When one F atom on free-standing graphene with a trivacancy is calculated with r2SCAN+rVV10 (remark: only between two bound sites, not for getting free; leaving the opening costs more), the ZPE correction to the sheet-crossing activation energy from the adsorbed state is 0.00 eV.
When one P atom on free-standing single-layer 1H-WS2 with an opposite-face S divacancy of minimal separation is calculated with r2SCAN+rVV10 (remark: bonds of the sheet break open; only between two bound sites, not for getting free; leaving the opening costs more), the ZPE correction to the sheet-crossing activation energy from the adsorbed state is -0.01 eV.